gaseous Cr(CO)4(PF3), name: tetracarbonyl(trifluorophosphine)chromium | ωB97X-D3(BJ) | shortest distance from the central chromium atom to a ligand carbon atom: 1.842 Å | longest center-to-ligand Cr–C distance: 1.910 Å | r(Cr-P): 2.195 Å | smallest C–Cr–C bond angle: 89 ° | largest C–Cr–C bond angle: 178 ° | minimum bond angle θ(C–Cr–P): 88 °